When Sc4Ga2S [C2/m] is calculated with r²SCAN, the worst-axis ρ0λ is 32.4 ×10⁻¹⁶ Ω m².